Calculated properties

At the r2SCAN+rVV10 level, the reaction Si-O + CH3OH → Si-OCH3 + H-O of one molecule with one Si-O bond in Si27C18O45H54 supercell representing low-k OSG (SiCOH) with 2 terminal methyls per 3 Si (in the activated complex formed at one typical bond 1.62 Å long, with 3 O and 1 C around the attacked silicon and 2 Si around the outgoing oxygen at 150° to the bond) (remark: the glass is a bond-switching model) shows an imaginary wavenumber with the rest of the glass held still of 201 cm-1, a distance from the attacked Si to the leaving O of 1.85 Å, a distance from the attacked Si to the molecule's O of 1.82 Å, a distance from the molecule's O to the transferred H of 1.35 Å and a distance from the leaving O to the transferred H of 1.09 Å.